First-principles data

formula	space group	theory	calculated lowest direct band-gap energy E_dir [eV]
Cd2HgZnS4	R3m	HSE	1.587